{"formula": "clean Ge(111)-2×2 with adatoms", "case": "reaction P(SiH3)3(g) → P(SiH3)2* + SiH3* (dissociative adsorption; P(SiH3)2 goes to the Ge adatom and SiH3 to the Ge rest atom) at an adatom and the nearest rest atom (bare Ge and bare Ge), 1.66 nm² cell", "xc": "r²SCAN+rVV10", "R(P-Ge) in the transition-state geometry, new bond [Å]": 2.50, "R(Si-Ge) in the transition-state geometry, new bond [Å]": 3.00, "transition-state interatomic distance of the P–Si bond broken in the reaction [Å]": 2.34, "lower bound on the TS imaginary frequency [cm^-1]": 60}